## TiRu$_{4}$W$_{3}$ (I4/mmm), using the Nb$_{3}$Ru$_{4}$Ti cell parameters
r²SCAN+rVV10+SOC results
D(E) averaged from about 0.2 eV below to about 0.2 eV above E$_{F}$: 0.716 states/eV per atom

## PbAu (P2$_{1}$/m), using the AuSn cell parameters
LDA (VWN) results
D(E) averaged from about 0.2 eV below to about 0.2 eV above E$_{F}$: 0.368 states/eV per atom
mean magnitude of the group velocity on the Fermi surface: 9.608 10⁵ m/s

## YF$_{3}$ (P6$_{3}$/mmc)
BEEF-vdW results
orientationally averaged effective hole mass (harmonic average): 2.568 m_0

## Lu2CCl2 (R-3m), +1% uniaxial strain along [1-100]
HSE06+D3(BJ) results
theoretical minimum direct band gap: 1.855 eV

## Hf5TaVC3 (P3m1)
DFT-PBEsol results
ΔE$_{f}$: -0.4 eV atom⁻¹

## BaTl2Se2O8 (R-3m), +3.6% shear strain between [0001] and [11-20]
PET-OMAD-S (machine-learned potential) results
ΔE vs. the undeformed cell: 0.863 meV per atom
shear stress τ: 0.449 GPa

## TiNiSi4 (F222)
MACE-MPA-0 (machine-learned potential) results
lowest zone-center optical phonon frequency (negative if imaginary): 84.17 cm^-1

## In$_{2}$Au$_{5}$Sb$_{2}$ (P$\bar{3}$m1)
DFT-PBEsol results
a-axis lattice constant: 4.102 Å
cell parameter along the c axis: 13.53 Å
mass density: 12.28 g/cm^3
average nearest-neighbor distance ⟨d$_{NN}$⟩: 2.793 Å

## SnSi$_{4}$C (P3m1)
r²SCAN+rVV10 results
mean atomic volume: 18 Å³/atom

## SnZr$_{4}$S$_{10}$ (C2/m)
DFT (LDA) results
theoretical band gap E$_{g}$: 0.6 eV

## Sn$_{3}$YN$_{4}$ (P6$_{3}$/mmc)
r²SCAN+SOC results
D(E) averaged from about 0.4 eV below to about 0.4 eV above E$_{F}$: 0.081 states/eV per atom

## ordered Hf$_{0.5}$Zr$_{0.5}$Pd$_{3}$ (P4/mmm)
DFT-HSE06 results
remark: doubtful: it includes the strain energy of another functional's geometry
ΔE$_{f}$: -1.0 eV atom⁻¹